DFT results

ωB97M-V//ωB97X-D3(BJ) gives the reaction HfI₂⁺(g) → HfI⁺(g) + I(g) (remark: not checked against measurements; includes a large, rough spin-orbit shift; spin-contaminated) a D(0 K) of 3.14 eV.
ωB97M-V//ωB97X-D3(BJ) predicts that the gas-phase dissociation AsMe2(NCO)⁻ (in loosely held pieces) → AsMe2 + NCO⁻ (remark: not checked against measurements) has a D(0 K) of 0.39 eV.
ωB97M-V//ωB97X-D3(BJ) gives the gas-phase dissociation pyridazine⁻ → C4H3N2 (SMILES [c]1ccnnc1) + H⁻ (remark: not checked against measurements; more diffuse functions might bind the anion more; the ion is at best metastable; a dipole-bound anion wouldn't show in this basis) a D(0 K) of 3.98 eV.
ωB97M-V//ωB97X-D3(BJ) predicts that the gas-phase dissociation TiCl3(OiPr)⁺ → TiCl3 + OiPr⁺ (rearranged) (remark: not checked against measurements; the ion is at best metastable) has a D(0 K) of -0.67 eV.
ωB97M-V//ωB97X-D3(BJ) gives the gas-phase dissociation Si(vinyl)Cl2⁺ → Si(vinyl)Cl⁺ + Cl (remark: not checked against measurements) a D(0 K) of 4.69 eV.
ωB97M-V//ωB97X-D3(BJ) predicts that the reaction Si₂HCl₅⁺(g) → Si(SiCl₃)Cl₂⁺(g) + H(g) (parent molecule: pentachlorodisilane) (remark: not checked against measurements) has a D(0 K) of 1.49 eV.
ωB97M-V//ωB97X-D3(BJ) gives the gas-phase dissociation InCl2(NHtBu)⁺ → InCl(NHtBu) + Cl⁺ (remark: not checked against measurements; the ion is at best metastable) a D(0 K) of 8.56 eV.
ωB97M-V//ωB97X-D3(BJ) predicts that the SiCl₂⁺ + SiH₃O dissociation channel of isolated SiCl₂(OSiH₃)⁺ (remark: not checked against measurements) has a D(0 K) of 6.06 eV.
ωB97M-V//ωB97X-D3(BJ) predicts that the gas-phase dissociation GaH3(py)⁻ → GaH3⁻ + pyridine (py: pyridine) (remark: not checked against measurements) has a D(0 K) of 1.27 eV.
ωB97M-V//ωB97X-D3(BJ) gives Br⁻ formation from gas-phase ScOBr⁻ by neutral loss of ScO (remark: not checked against measurements) a D(0 K) of 2.21 eV.
ωB97M-V//ωB97X-D3(BJ) gives the gas-phase dissociation Zr(OtBu)3⁻ → Zr(OtBu)2⁻ + OtBu (remark: not checked against measurements) a D(0 K) of 4.88 eV.
ωB97M-V//ωB97X-D3(BJ) gives the gas-phase dissociation YMe3⁺ → YMe2 + CH3⁺ (remark: not checked against measurements) a D(0 K) of 4.78 eV.
ωB97M-V//ωB97X-D3(BJ) gives cleavage of free SiHCl₂I⁺ into SiHCl₂ and I with the charge retained on the I fragment (remark: not checked against measurements) a D(0 K) of 3.76 eV.
ωB97M-V//ωB97X-D3(BJ) gives cleavage of free GeHF₂⁺ into GeHF and F with the charge retained on the F fragment (remark: not checked against measurements) a D(0 K) of 12.23 eV.
ωB97M-V//ωB97X-D3(BJ) gives the gas-phase dissociation WPhCl5⁻ → WCl5 + Ph⁻ (remark: not checked against measurements; far from the other functionals) a D(0 K) of 4.37 eV.
ωB97M-V//ωB97X-D3(BJ) gives the gas-phase dissociation Zr(tBu)Cl3⁻ → ZrCl3⁻ + tBu (remark: not checked against measurements; a ground state's spin is unsure) a D(0 K) of 2.43 eV.
ωB97M-V//ωB97X-D3(BJ) gives the gas-phase dissociation OsO2Cl⁻ → OsO2⁻ + Cl (remark: not checked against measurements) a D(0 K) of 3.99 eV.
ωB97M-V//ωB97X-D3(BJ) predicts that the gas-phase dissociation AlMe2(StBu)⁻ → AlMe(StBu) + CH3⁻ (remark: not checked against measurements) has a D(0 K) of 3.59 eV.
ωB97M-V//ωB97X-D3(BJ) gives the gas-phase dissociation ZrCl(NH2)3⁻ → Zr(NH2)3⁻ + Cl (remark: not checked against measurements; the ion is at best metastable; a dipole-bound anion wouldn't show in this basis) a D(0 K) of 5.08 eV.
ωB97M-V//ωB97X-D3(BJ) predicts that the reaction AlO(OH)⁺(g) → Al(OH)⁺(g) + O(g) (remark: not checked against measurements) has a D(0 K) of 3.66 eV.
ωB97M-V//ωB97X-D3(BJ) gives the H₂NS⁺ + NH₂ dissociation channel of isolated S(NH₂)₂⁺ (remark: not checked against measurements) a D(0 K) of 3.18 eV.
ωB97M-V//ωB97X-D3(BJ) gives the gas-phase dissociation HfCp2(OH)⁻ → HfCp(OH)⁻ + Cp (remark: not checked against measurements; more diffuse functions might bind the anion more; the ion is at best metastable) a D(0 K) of 4.08 eV.
ωB97M-V//ωB97X-D3(BJ) predicts that the reaction XeF₄⁺(g) → XeF₃⁺(g) + F(g) (remark: not checked against measurements) has a D(0 K) of 0.48 eV.
ωB97M-V//ωB97X-D3(BJ) predicts that the gas-phase dissociation AuCl3⁻ → AuCl2⁻ + Cl (remark: not checked against measurements) has a D(0 K) of 1.35 eV.